Calculated properties

* cubic TiFeNiAl (#216), neutral aluminum-site vacancy (V_Al), supercell size: 32 atoms, reference: pure elements: r2SCAN+rVV10 energy of formation 4.40 eV
* tetragonal Sc10Ge4N3 (#139), neutral germanium-site vacancy (V_Ge) (12-fold site), supercell size: 34 atoms, reference: pure elements: GGA-PBEsol energy of formation 3.98 eV
* rhombohedral Sc6NbO12 (#148), neutral oxygen interstitial (O_i), supercell size: 38 atoms, reference: pure elements: SevenNet-0 (machine-learned potential) energy of formation 1.17 eV
* triclinic HSbS2 (#2), neutral sulfur-site vacancy (V_S) (next to 1 H), supercell size: 32 atoms, reference: pure elements: r²SCAN (remark: doubtful: it includes the strain energy of another functional's geometry) energy of formation 1.13 eV
* trigonal Ba3Hf2MoO9 (#164), neutral barium-site vacancy (V_Ba) (site 2 of 2), supercell size: 30 atoms, reference: pure elements: r2SCAN+D3(BJ)-ATM energy of formation 5.05 eV
* Al2C (P63/mmc), neutral Al-on-C antisite, 54-atom cell, C-rich: HSE (remark: doubtful: it includes the strain energy of another functional's geometry) energy of formation 6.65 eV
* tetragonal Sr8PtBi5 (#82), neutral antisite bismuth on the strontium sublattice (Bi_Sr) (3-fold site), supercell size: 28 atoms, reference: pure elements: r2SCAN+D3(BJ) (remark: doubtful: it includes the strain energy of another functional's geometry) energy of formation 1.84 eV
* orthorhombic La3Ga3Ge (#44), neutral antisite gallium on the germanium sublattice (Ga_Ge), supercell size: 35 atoms, reference: pure elements: PET-OMAD-S (machine-learned potential) energy of formation 0.48 eV
* tetragonal SrMg6Al2 (#123), neutral interstitial boron atom (B_i), supercell size: 72 atoms, reference: pure elements: GGA-PBEsol energy of formation 1.14 eV
* triclinic SrAu3Sn2 (#2), neutral tin-site vacancy (V_Sn) (7-fold site), supercell size: 24 atoms, reference: pure elements: GGA-PBEsol energy of formation 1.29 eV
* monoclinic Ti8PdSi2Sb4 (#5), neutral silicon interstitial (Si_i), supercell size: 30 atoms, reference: pure elements: GGA-PBEsol (remark: doubtful: it relaxed to a cell whose proportions differ from the given one's by over 8%) energy of formation 1.00 eV
* orthorhombic GeAl2O4 (#40), neutral germanium interstitial (Ge_i), supercell size: 42 atoms, reference: pure elements: HSE energy of formation 4.27 eV